Cd4STe3 (P-43m), on the lattice of Hg4STe3; r²SCAN+D3(BJ); hole eff. mass (directional harmonic avg.): 0.224 m_0